{"formula": "Ba₂AlSn₃", "sg": "Cm, no. 8", "xc": "DFT-r2SCAN", "average atomic basin volume of barium from Bader analysis [Å³]": 30.7, "average atomic basin volume of aluminum from Bader analysis [Å³]": 23.5, "average atomic basin volume of tin from Bader analysis [Å³]": 40.5}
{"formula": "CrMn₃Ge", "sg": "Cm, no. 8", "xc": "DFT-r2SCAN", "average atomic basin volume of chromium from Bader analysis [Å³]": 13.0, "average atomic basin volume of manganese from Bader analysis [Å³]": 13.3, "average atomic basin volume of germanium from Bader analysis [Å³]": 18.5}